DFT results

* La2TeO6 (P21), no spin: r²SCAN+rVV10 density 6.14 g/cm^3, cohesive energy 5.88 eV atom⁻¹